DFT results

gaseous MnI, name: manganese monoiodide by r2SCAN-D4//ωB97X-D3(BJ) (remark: the quintet is spin-contaminated, so the true gap may differ much) => relative electronic energy of the quintet state (septet = 0) 0.81 eV
gaseous MoCp⁻, septet, anion of: (cyclopentadienyl)molybdenum by B2GP-PLYP-D3(BJ)//ωB97X-D3(BJ) (remark: the quintet is spin-contaminated, so the true gap may differ much) => relative electronic energy of the quintet state (septet = 0) 0.54 eV